Simulation summary

r2SCAN+rVV10 predicts that V$_2$CrC$_3$ [P$\bar{6}$m2] (partner: Ru(0001)) has an adhesion energy per unit area on Ru(0001) calculated with r2SCAN+rVV10 of 5.04 J m⁻² and a ratio of work of adhesion to work of cohesion for the interface with Ru(0001) (DFT, r2SCAN+rVV10) of 0.78.